Compound, Space group, Case, Theory, Result
AgCu4Sn, "F-43m, #216", -, DFT-r2SCAN, lattice constant a 6.984 Å
CaV4O10, "Pm, #6", "Ti at the vanadium position (site 2 of 4), 1/8 substitution", DFT-r2SCAN, lattice constant a 4.679 Å; b lattice parameter 3.592 Å; unit cell dimension c 11.44 Å; mean dopant–nearest-neighbour distance 1.643 Å; relative change in mean atomic volume 0.003 %
Y8CuAs3Te4, "R-3m, #166", "Se at the Te position (site 1 of 2), 1/8 substitution", DFT-r2SCAN, lattice constant a 8.390 Å; unit cell dimension c 20.94 Å; mean dopant-site bond length (CN = 6) 3.047 Å; relative change in mean atomic volume -1.204 %
Au3Al2, Pnma, -, DFT-r2SCAN, lattice constant a 12.12 Å; b lattice parameter 3.625 Å; unit cell dimension c 8.041 Å; mass density 12.13 g/cm^3; average nearest-neighbor distance ⟨dNN⟩ 2.590 Å; minimum distance between any two atoms 2.579 Å